Calculated properties

DFT-HSE06 run on Ca3NaSiS3 (No. 50) finished: theoretical electronic band gap = 1.28 eV
DFT-r2SCAN run on AlScCa3SiS8 (No. 11) finished: theoretical electronic band gap = 2.55 eV
DFT-r2SCAN run on InAlO3 (R3c) finished: theoretical electronic band gap = 3.14 eV
an optimally tuned hybrid with spin-orbit coupling run on HgAg2SI2 (No. 36) finished: theoretical electronic band gap = 3.13 eV
DFT-r2SCAN run on CsRuIr2As3 (C2/m) finished: theoretical electronic band gap = 0.00 eV
DFT-r2SCAN run on Zn2AsI (No. 122) finished: theoretical electronic band gap = 1.78 eV
DFT-HSE06 run on Mn8Zn7Mg20O35 (No. 148) finished: theoretical electronic band gap = 3.10 eV
GW (G0W0 from r²SCAN) run on TiLi4O4 (No. 63) finished: theoretical electronic band gap = 7.87 eV
r²SCANh run on Nb11Ti2B11O48 (No. 5) finished: theoretical electronic band gap = 3.97 eV
DFT-HSE06 run on Tb2PbI2 (No. 164) (remark: 4f levels left out) finished: theoretical electronic band gap = 0.24 eV
DFT-r2SCAN run on NiZr2N2Se2 (R-3m) finished: theoretical electronic band gap = 0.62 eV
HSE06+D3 run on BeCuAgSiTe4 (No. 3) finished: theoretical electronic band gap = 1.62 eV
r²SCAN+U+rVV10 run on TiCo3Ag3O8 (No. 10) finished: theoretical electronic band gap = 1.81 eV
DFT-r2SCAN run on SnIn2Rh2 (No. 116) finished: theoretical electronic band gap = 0.00 eV
G0W0 with spin-orbit coupling run on MgHg2CdGe2Si2P8 (P-4) finished: theoretical electronic band gap = 1.86 eV
DFT-PBEsol run on MoW12Ta3N24 (No. 162) finished: theoretical electronic band gap = 0.00 eV